DFT results

1. V₃Te₂Se₂ (C2/m), FM ordering: TM calculated E_g 0.00 eV